SrRuFeGe2 [F222]; PBEsol+DMFT; largest paramagnetic-state d-shell local moment at long times: 1.758 μB; maximum instantaneous local moment of a d shell: 2.293 μB; quasi-particle mass in units of the bare band mass: 3.411
Rb2PdBr4 [I4/mmm]; PBEsol+DMFT; largest paramagnetic-state d-shell local moment at long times: 0.000 μB; maximum instantaneous local moment of a d shell: 0.798 μB
Co2Cu2Al [I4/mmm]; PBEsol+DMFT; largest paramagnetic-state d-shell local moment at long times: 0.485 μB; maximum instantaneous local moment of a d shell: 1.422 μB; quasi-particle mass in units of the bare band mass: 1.922
ZnCrF6 [R-3]; PBEsol+DMFT; largest paramagnetic-state d-shell local moment at long times: 1.969 μB; maximum instantaneous local moment of a d shell: 2.210 μB
BaLaCuO4 [I4mm], +3% (001) biaxial strain; PBEsol+DMFT; largest paramagnetic-state d-shell local moment at long times: 0.150 μB; maximum instantaneous local moment of a d shell: 0.936 μB; quasi-particle mass in units of the bare band mass: 1.365
NbAu4 [I4/m], uniaxial [001] strain of -2.4%; PBEsol+DMFT; largest paramagnetic-state d-shell local moment at long times: 0.554 μB; maximum instantaneous local moment of a d shell: 1.864 μB; quasi-particle mass in units of the bare band mass: 1.289
PbRhCl6 [R-3m]; PBEsol+DMFT; largest paramagnetic-state d-shell local moment at long times: 0.128 μB; maximum instantaneous local moment of a d shell: 1.207 μB; quasi-particle mass in units of the bare band mass: 1.043
HfTiC [Pmn21]; PBEsol+DMFT; largest paramagnetic-state d-shell local moment at long times: 0.121 μB; maximum instantaneous local moment of a d shell: 1.555 μB; quasi-particle mass in units of the bare band mass: 1.078
CaCu2C2 [Fddd]; PBEsol+DMFT; largest paramagnetic-state d-shell local moment at long times: 0.012 μB; maximum instantaneous local moment of a d shell: 0.617 μB; quasi-particle mass in units of the bare band mass: 1.014
Pd4NiAu [P4/mmm]; PBEsol+DMFT; largest paramagnetic-state d-shell local moment at long times: 0.735 μB; maximum instantaneous local moment of a d shell: 1.074 μB; quasi-particle mass in units of the bare band mass: 1.627
NiCuAg3 [Cm], at 4 GPa; PBEsol+DMFT; largest paramagnetic-state d-shell local moment at long times: 0.297 μB; maximum instantaneous local moment of a d shell: 0.977 μB; quasi-particle mass in units of the bare band mass: 1.754
Mg2Co3In [Cmmm], with the lattice vectors of Mg2Rh3In; PBEsol+DMFT; largest paramagnetic-state d-shell local moment at long times: 0.592 μB; maximum instantaneous local moment of a d shell: 1.456 μB; quasi-particle mass in units of the bare band mass: 2.185
TaRu5 [Cmmm]; PBEsol+DMFT; largest paramagnetic-state d-shell local moment at long times: 0.142 μB; maximum instantaneous local moment of a d shell: 1.579 μB; quasi-particle mass in units of the bare band mass: 1.197
Mo2CuRuNi2Ga2 [C222]; PBEsol+DMFT; largest paramagnetic-state d-shell local moment at long times: 0.242 μB; maximum instantaneous local moment of a d shell: 1.782 μB; quasi-particle mass in units of the bare band mass: 1.255
Mn2CoAl [F-43m], +3% (110) biaxial strain; PBEsol+DMFT; largest paramagnetic-state d-shell local moment at long times: 3.330 μB; maximum instantaneous local moment of a d shell: 3.544 μB
MgNi2Ga [P4/mmm], with the lattice vectors of MgPt2Ga; PBEsol+DMFT; largest paramagnetic-state d-shell local moment at long times: 0.083 μB; maximum instantaneous local moment of a d shell: 0.970 μB; quasi-particle mass in units of the bare band mass: 1.455